Computed values

chalcopyrite BeSnAs2 [I-42d], Cr on Sn's site by r2SCAN with HSE06 band edges -> unpaired electrons (charge 0) 2, unpaired electrons (charge -1) 3, unpaired electrons (charge -2) 4
ZnAs [Pbca], (010) surface, ending in Zn over As by DFT-r2SCAN -> tensile surface stress averaged over directions -0.5 N/m
anti-Th3P4-type Tb$_{4}$Bi$_{3}$, (110) surface, Tb-terminated, with Bi beneath by r2SCAN+rVV10 -> work function 3.34 eV
Ag2Al2Te3S [C2], Sr on Ag's site by DFT-HSE06 -> transition level above valence band (+1/-1) 1.99 eV, transition level below conduction band (+1/-1) 0.16 eV
Zr2TaC2 [C2/c], (010) surface, ending in half a plane of Zr over half a plane of Zr and ZrC2 by DFT-r2SCAN -> work function 2.64 eV
2H-tin disulfide, iron-for-tin substitution, in the growth that favours it most by r2SCAN+rVV10 with HSE06 band edges (remark: further charges may be stable) -> formation energy with Fermi level in mid gap 1.17 eV
pseudobrookite magnesium dititanate, niobium-for-titanium substitution by r2SCAN with HSE06 band edges (remark: further charges may be stable) -> zero phonon line (hole capture at charge 0) 4.04 eV, relaxation energy (hole capture at charge 0) 0.52 eV, mean phonon energy (hole capture at charge 0) 81 meV, lower bound on the Huang Rhys factor (hole capture at charge 0) 6.5, classical barrier to nonradiative capture (hole capture at charge 0) 5.94 eV, emission peak if radiative (hole capture at charge 0) 3.52 eV
hexagonal lanthanum oxide, nitrogen–nitrogen defect pair ($\mathrm{N_{O}}$–$\mathrm{N_{O}}$) by DFT-HSE06 (remark: the host may rearrange around N_O(+2); the host may rearrange around N_O(+1); a level of N_O–N_O may be missing) -> binding energy (positive if they attract) (N_O(+1) + N_O(+2) → N_O–N_O(+3)) 4.04 eV